{"compound": "gaseous CoFCl2⁻", "system": "quartet, anion of: dichlorofluorocobalt", "method": "ωB97X-D3(BJ)", "net atomic charge of cobalt in the Hirshfeld scheme [e]": 0.28, "net atomic charge of fluorine in the Hirshfeld scheme [e]": -0.41, "per-atom Cl Hirshfeld charge [e]": -0.43, "Hirshfeld spin density on Co": 2.71, "Hirshfeld spin density on F": 0.11, "Hirshfeld spin population on each Cl atom": 0.09}
{"compound": "gaseous CoOF2", "system": "name: difluorooxocobalt", "method": "ωB97X-D3(BJ)", "net atomic charge of cobalt in the Hirshfeld scheme [e]": 0.61, "net atomic charge of oxygen in the Hirshfeld scheme [e]": -0.13, "per-atom F Hirshfeld charge [e]": -0.24, "Hirshfeld spin density on Co": 2.00, "Hirshfeld spin density on O": 0.75, "Hirshfeld spin population on each F atom": 0.12}
{"compound": "gaseous CoOBr2⁻", "system": "quintet, anion of: dibromooxocobalt", "method": "ωB97X-D3(BJ)", "net atomic charge of cobalt in the Hirshfeld scheme [e]": 0.24, "net atomic charge of oxygen in the Hirshfeld scheme [e]": -0.41, "per-atom Br Hirshfeld charge [e]": -0.41, "Hirshfeld spin density on Co": 2.79, "Hirshfeld spin density on O": 0.94, "Hirshfeld spin population on each Br atom": 0.13}
{"compound": "gaseous CoCl2Br⁻", "system": "quartet, anion of: bromodichlorocobalt", "method": "ωB97X-D3(BJ)", "net atomic charge of cobalt in the Hirshfeld scheme [e]": 0.24, "per-atom Cl Hirshfeld charge [e]": -0.41, "net atomic charge of bromine in the Hirshfeld scheme [e]": -0.42, "Hirshfeld spin density on Co": 2.69, "Hirshfeld spin population on each Cl atom": 0.10, "Hirshfeld spin density on Br": 0.10}